Computed values

Formula & Space group & Case & Theory & Result & measured \\
\hline
BaPbSn$_2$O$_6$ & P4/mmm & uniaxial strain ∥ [110]: -3% & PBE & a-axis length 4.115 angstrom; unit cell dimension c 8.372 angstrom; ρ 7.949 g cm⁻³; average nearest-neighbor distance 2.224 angstrom; smallest first-neighbour distance of tin 2.057 angstrom; longest Sn bond length in the first coordination shell 2.117 angstrom & - \\
Cd$_2$NiGaO$_5$ & Ima2 & - & PBE+U & a-axis length 14.64 angstrom; unit-cell parameter b 5.558 angstrom; unit cell dimension c 5.406 angstrom & - \\
Sr$_2$MnTl$_2$O$_6$ & I4/mmm & - & PBE+U & a-axis length 3.843 angstrom; unit cell dimension c 22.38 angstrom & - \\
Ti2Se3Te & P3m1 & -0.5% biaxial strain in the (0001) plane & PBE+D3(BJ) & a-axis length 3.475 angstrom; unit cell dimension c 12.72 angstrom; ρ 5.747 g cm⁻³; average nearest-neighbor distance 2.589 angstrom; smallest first-neighbour distance of titanium 2.516 angstrom; longest Ti bond length in the first coordination shell 2.797 angstrom & - \\
HfZr$_2$NbO$_8$ & P$\bar{4}$m2 & under 4 GPa & PBEsol & a-axis length 3.544 angstrom; unit cell dimension c 10.11 angstrom; ρ 7.607 g cm⁻³; average nearest-neighbor distance 2.061 angstrom; smallest first-neighbour distance of zirconium 2.068 angstrom; longest Zr bond length in the first coordination shell 2.070 angstrom & - \\
SnSi$_5$C$_6$ & P3m1 & - & PBE & a-axis length 3.178 angstrom; unit cell dimension c 15.67 angstrom; ρ 4.014 g cm⁻³; average nearest-neighbor distance 1.906 angstrom; smallest first-neighbour distance of carbon 1.849 angstrom; longest C bond length in the first coordination shell 2.060 angstrom & - \\
ZrTi$_4$V$_2$N$_7$ & R3m & - & PBE & a-axis length 3.014 angstrom; unit cell dimension c 51.72 angstrom; ρ 5.911 g cm⁻³; average nearest-neighbor distance 2.114 angstrom; smallest first-neighbour distance of titanium 2.109 angstrom; longest Ti bond length in the first coordination shell 2.140 angstrom & - \\
ordered Hf$_{0.5}$Ti$_{0.5}$O$_2$ & P2$_1$2$_1$2 & (001) plane strained biaxially by -2% & PBE & a-axis length 4.637 angstrom; unit-cell parameter b 5.012 angstrom; unit cell dimension c 5.798 angstrom; ρ 7.155 g cm⁻³; average nearest-neighbor distance 1.951 angstrom; smallest first-neighbour distance of oxygen 1.892 angstrom & unstrained Hf0.5Ti0.5O2 (Pbcn): density = 7.21 g/cm³ \\